Simulation summary

According to DFT-PBEsol, a mercury substitutional on zinc (Hg_Zn) in BaZnP2O7 (P-1) (on 1 of 4 sublattice sites) (remark: doubtful: the cell isn't fully relaxed) has an energy of substitution of 2.65 eV.